Calculated properties

r2SCAN gives sigma-5 (210)[001] symmetric tilt grain boundary in fcc Rh with Pd impurity (one solute atom per 0.81 nm²) (remark: this method missed its lab check) an E_seg at the most favorable segregation site, relative to a substitutional site in bulk Rh (negative if bound) of -0.42 eV. r2SCAN predicts that Ti at the Rh(111)/TiN(001) coincidence interface (substituting on the most compressed Rh site, one solute atom per 1.00 nm², matched at 16:11 surface cells, rotated by 4.3°, TiN strained by 2.4% and -0.8%) (remark: not checked against measurements; an idealized interface, with no sites tried inside the TiN) has a solute binding energy relative to a substitutional site in bulk Rh, negative if bound of -0.06 eV. r2SCAN predicts that Ti dopant at the coincident-lattice interphase boundary between Rh(111) and body-centred cubic Ta(110) (one solute atom per 0.75 nm², matched at 6:5 surface cells, rotated by 19.5°, Ta strained by -0.4% and -2.4%) (remark: not checked against measurements; an idealized interface, with no sites tried inside the Ta) has an E_seg at the most favorable segregation site, relative to a substitutional site in bulk Rh (negative if bound) of 0.05 eV. r2SCAN+rVV10 predicts that Cu at the coincidence interface of Rh(111) with two sheets of graphene (substituting on the most compressed Rh site, one solute atom per 0.81 nm², matched at 13:16 surface cells, rotated by 13.9°, graphene strained by -1.6% and -1.6%) (remark: not checked against measurements; an idealized interface, with no sites tried inside the graphene) has a solute binding energy relative to a substitutional site in bulk Rh, negative if bound of -0.19 eV.